Formula  Symmetry  Functional  Theoretical band gap [eV]
CuInAl4S8  F-43m  DD-RSH-CAM with spin-orbit coupling  2.44
potassium platinum tin selenide (K₂Pt₃SnSe₆)  P3̄m1, no. 164  DFT-HSE06  1.99
Na₂HgGeTe₄  I4̄2m, no. 121  DFT-HSE06  0.54
copper manganese oxide (Cu₆Mn₉O₂₀)  P1̄, no. 2  r2SCAN+U  0.15